{"compound": "monoclinic KCrP2Se7", "space_group": "C2", "method": "r2SCAN+rVV10", "effective mass of conduction electrons along a direction inclined 4° to the reciprocal lattice vector a* [mₑ]": 1.3, "effective mass of electrons along the crystallographic b axis [mₑ]": 1.6, "electron effective mass at 4° from the c axis [mₑ]": 4.1}
{"compound": "orthorhombic CrCmS3", "space_group": "Pnma", "method": "r²SCAN", "effective mass of electrons along the crystallographic b axis [mₑ]": 0.38, "effective mass of electrons along the crystallographic a axis [mₑ]": 0.61, "electron effective mass along c [mₑ]": 0.93}